Computed values

Task: estimate the DFT (LDA) result for In1 Mn2 O6 Sc1 (P-3m1, No. 164).
Answer: D(E) averaged from about 0.2 eV below to about 0.2 eV above E_F 0.149 states/eV per atom, spin polarization near E_F -2.43 % and highest spin moment of any atom 3.688 μ_B